First-principles data

1. MoWAl2N4 (#156), uniaxial [0001] strain of +1.5%, laterally clamped: GGA-PBEsol density of states N(E) averaged over approximately E_F ± 0.4 eV 0.581 states/eV per atom, strain energy per atom 4.084 meV atom⁻¹, σ (uniaxial, tension positive) 8.121 GPa
2. Ba3V2O7 (I4/mmm): GGA-PBE (remark: doubtful) density of states N(E) averaged over approximately E_F ± 0.4 eV 0.339 states/eV per atom, degree of spin polarisation around E_F 72.78 %
3. Ti3CN2 (#12): LDA (VWN) density of states N(E) averaged over approximately E_F ± 0.4 eV 0.348 states/eV per atom
4. Pd3Sb (#82): GGA-PBE density of states N(E) averaged over approximately E_F ± 0.4 eV 0.383 states/eV per atom
5. Hf2Zr3Ti2N7 (#12), under uniaxial strain of -3% in the [001] direction: GGA-PBEsol density of states N(E) averaged over approximately E_F ± 0.4 eV 0.359 states/eV per atom, strain energy per atom 15.21 meV atom⁻¹, σ (uniaxial, tension positive) -14.79 GPa
6. HfZr2NbO8 (#25): GGA-PBEsol (remark: doubtful) density of states N(E) averaged over approximately E_F ± 0.4 eV 0.257 states/eV per atom
7. Ta3VS10 (#6): revPBE density of states N(E) averaged over approximately E_F ± 0.4 eV 0.420 states/eV per atom
8. Co4Pt2TiNiAl8 (Imm2), +2% biaxial strain in the (001) plane: optB88-vdW density of states N(E) averaged over approximately E_F ± 0.4 eV 0.545 states/eV per atom
9. RuCoIr2Si8 (#10), under uniaxial strain of +3% in the [010] direction: PW91 density of states N(E) averaged over approximately E_F ± 0.4 eV 0.445 states/eV per atom
10. HfMoTe4 (#6), in the unit cell of TiMoTe4: PBE+D3(BJ) density of states N(E) averaged over approximately E_F ± 0.4 eV 0.491 states/eV per atom
11. CoNi3Si8 (#12), under biaxial strain of +2% in the (100) plane, other dimensions fixed: GGA-PBEsol density of states N(E) averaged over approximately E_F ± 0.4 eV 0.225 states/eV per atom, strain energy per atom 11.79 meV atom⁻¹, mean biaxial stress (tension positive) 7.127 GPa
12. Cu2Sb-type Mn2Sb, under uniaxial strain of -1.5% in the [001] direction: GGA-PBE density of states N(E) averaged over approximately E_F ± 0.4 eV 0.879 states/eV per atom, largest atomic spin magnetic moment 3.204 Bohr magnetons, σ (uniaxial, tension positive) -1.131 GPa; vs expt.: unstrained Mn2Sb (Cu2Sb type, P4/nmm): ordered moment = 2.13 μB (for Mn, M(I) site)
13. CaHf2W2S6 (#123): GGA-PBEsol density of states N(E) averaged over approximately E_F ± 0.4 eV 0.320 states/eV per atom
14. Cr2NiO3 (#164): optB88-vdW density of states N(E) averaged over approximately E_F ± 0.4 eV 0.982 states/eV per atom, largest atomic spin magnetic moment 3.001 Bohr magnetons
15. RuCoNi2Si8 (#10), 2.5 GPa: GGA-PBEsol density of states N(E) averaged over approximately E_F ± 0.4 eV 0.283 states/eV per atom
16. Mo3ReS8 (#187), 6 GPa: vdW-DF density of states N(E) averaged over approximately E_F ± 0.4 eV 0.241 states/eV per atom
17. CrWB4 (#187): optB86b-vdW density of states N(E) averaged over approximately E_F ± 0.4 eV 0.361 states/eV per atom
18. HfTiVN3 (#164), in the unit cell of HfTiNbN3: r²SCAN density of states N(E) averaged over approximately E_F ± 0.4 eV 0.566 states/eV per atom
19. Ta2W2S5Se3 (Cm): r²SCAN density of states N(E) averaged over approximately E_F ± 0.4 eV 0.378 states/eV per atom
20. MnFe2Ni9 (#123), under biaxial strain of +2.25% in the (001) plane, other dimensions fixed: RPBE density of states N(E) averaged over approximately E_F ± 0.4 eV 0.770 states/eV per atom, degree of spin polarisation around E_F -42.52 %, largest atomic spin magnetic moment 3.285 Bohr magnetons
21. HfTi6N7 (#12), under uniaxial strain of -1.6% in the [001] direction: revPBE density of states N(E) averaged over approximately E_F ± 0.4 eV 0.401 states/eV per atom
22. TaMo3S4Se4 (#156): r²SCAN density of states N(E) averaged over approximately E_F ± 0.4 eV 0.184 states/eV per atom
23. TiIr3O8 (#65): RPBE density of states N(E) averaged over approximately E_F ± 0.4 eV 0.410 states/eV per atom
24. Lu2Bi2AsCl (#156), 2 GPa: PBE+D3(BJ) density of states N(E) averaged over approximately E_F ± 0.4 eV 0.634 states/eV per atom
25. Ti2SnMoS8 (#156): GGA-PBE density of states N(E) averaged over approximately E_F ± 0.4 eV 0.299 states/eV per atom
26. Ni2GeSi (P21/m), +2% biaxial strain in the (001) plane, other dimensions held: GGA-PBEsol density of states N(E) averaged over approximately E_F ± 0.4 eV 0.294 states/eV per atom, strain energy per atom 11.31 meV atom⁻¹, mean biaxial stress (tension positive) 7.318 GPa
27. Zr5Nb2N7 (#12): GGA-PBE density of states N(E) averaged over approximately E_F ± 0.4 eV 0.329 states/eV per atom
28. HfSn5O6 (#174): GGA-PBEsol density of states N(E) averaged over approximately E_F ± 0.4 eV 0.179 states/eV per atom
29. Ta2Si2CGe3 (#35): GGA-PBE (remark: doubtful: the cell's symmetry or starting geometry may have kept it from a lower structure) density of states N(E) averaged over approximately E_F ± 0.4 eV 0.456 states/eV per atom
30. NbVN2 (#187): GGA-PBE density of states N(E) averaged over approximately E_F ± 0.4 eV 0.337 states/eV per atom
31. Li2SrTa2Te7 (#139): GGA-PBE density of states N(E) averaged over approximately E_F ± 0.4 eV 0.488 states/eV per atom
32. CoCu7In4 (#164): r²SCAN density of states N(E) averaged over approximately E_F ± 0.4 eV 0.376 states/eV per atom